First-principles data

Calculations on a neutral Zr monovacancy (VZr) in MgZr2Pd9 in No. 123 (pure-element reservoirs, 24-atom supercell) with HSE06 (remark: doubtful: it includes the strain energy of another functional's geometry) yield a defect formation enthalpy ΔH_f of 5.77 eV.
Calculations on a neutral Nb monovacancy (VNb) (site 1 of 2) in HfTa3Nb2N6 in No. 156 (pure-element reservoirs, 48-atom supercell) with HSE06 (remark: doubtful: it includes the strain energy of another functional's geometry) yield a defect formation enthalpy ΔH_f of 2.86 eV.
With SG4, we obtain for neutral Ga on the La site (GaLa) (6-fold site) in La5Ga2Sn in No. 140 (pure-element reservoirs, 32-atom supercell) (remark: doubtful: it includes the strain energy of another functional's geometry) a defect formation enthalpy ΔH_f of 0.25 eV.
Calculations on a neutral Pd vacancy in Rh2PdSi2 in P4/mbm (30-atom cell, from the pure elements) with PET-OMAD-S (machine-learned potential) yield a defect formation enthalpy ΔH_f of 1.34 eV.
With r2SCAN+rVV10, we obtain for neutral Ta on the Fe site (TaFe) in Mg2FeTaO6 in No. 146 (pure-element reservoirs, 40-atom supercell) (remark: not the ground state) a defect formation enthalpy ΔH_f of -3.17 eV.
Calculations on a neutral Ti monovacancy (VTi) (next to 12 Co, 3 Nb and 1 Ti) in Ti3NbCo8 in No. 8 (pure-element reservoirs, 36-atom supercell) with SevenNet-l3i5 (machine-learned potential) yield a defect formation enthalpy ΔH_f of 2.70 eV.
Calculations on a neutral O interstitial defect (O_i) in Pt5Ag7 in No. 6 (36-site supercell, μ_Pt at the Pt-rich limit) with MACE-MPA-0 (machine-learned potential) yield a defect formation enthalpy ΔH_f of 0.78 eV.
Calculations on a neutral C interstitial in Y2PtGa8 in P4/mmm (44-atom cell, from the pure elements) with LDA (remark: doubtful: it includes the strain energy of another functional's geometry) yield a defect formation enthalpy ΔH_f of 1.82 eV.
With r2SCAN+D3(BJ), we obtain for a neutral N interstitial in ScGe3 in Cmcm (32-atom cell, Sc-rich) (remark: doubtful: it includes the strain energy of another functional's geometry) a defect formation enthalpy ΔH_f of 0.47 eV.
With r²SCAN, we obtain for a neutral O interstitial in Ir4Rh5 in I4/mmm (27-atom cell, Rh-rich) a defect formation enthalpy ΔH_f of 2.77 eV.
Calculations on a neutral N interstitial defect (N_i) in Ti3Mo2Al in No. 123 (pure-element reservoirs, 24-atom supercell) with r²SCAN yield a defect formation enthalpy ΔH_f of -2.13 eV.
With MACE-MPA-0 (machine-learned potential), we obtain for a neutral S monovacancy (VS) in Ge2STe in No. 9 (pure-element reservoirs, 32-atom supercell) a defect formation enthalpy ΔH_f of 1.24 eV.
Calculations on a neutral Zn vacancy in CaAg2Zn2 in I4/mmm (25-atom cell, from the pure elements) with HSE06 (remark: doubtful: it includes the strain energy of another functional's geometry) yield a defect formation enthalpy ΔH_f of 0.61 eV.
Calculations on a neutral Ba interstitial in Ba3VO5 in I4/mcm (36-atom cell, from the pure elements) with GGA-PBEsol yield a defect formation enthalpy ΔH_f of 4.37 eV.
With GGA-PBEsol, we obtain for a neutral Ge monovacancy (VGe) in SrRhGe2Si in No. 107 (pure-element reservoirs, 25-atom supercell) a defect formation enthalpy ΔH_f of 2.07 eV.
With r²SCAN, we obtain for a neutral Ca monovacancy (VCa) (next to 3 Ca, 1 Mg and 12 Pd) in Ca3MgPd8 in No. 1 (pure-element reservoirs, 36-atom supercell) a defect formation enthalpy ΔH_f of 2.09 eV.